Computed values

Na2Cu2ZrS4 (sodium copper zirconium sulfide) [C2/m] by MACE-MPA-0 (machine-learned potential) → formation energy -1.04 eV atom⁻¹
Ti-Nb-V compound TiNb2V [F-43m] by r2SCAN meta-GGA (remark: doubtful: a missing or small moment may come from starting with too little spin, or none) → formation energy 0.09 eV atom⁻¹